compound & case & functional & remark & core-level I 3d5/2 binding-energy shift (relative to I bonded to Ti in gaseous titanium tetraiodide) [eV] \\
\hline
HfO2 (amorphous, 6.7 surface OH per nm²) & I atom (bonded to Ti; accepting 2 H bonds from O; one of 3 alike) of intact adsorbed TiI4, at a coverage of 0.84/nm² & HSE06 ΔSCF on r2SCAN+rVV10 geometries & not checked against measurements; one small patch, and a learned potential made the glass & -2.57 \\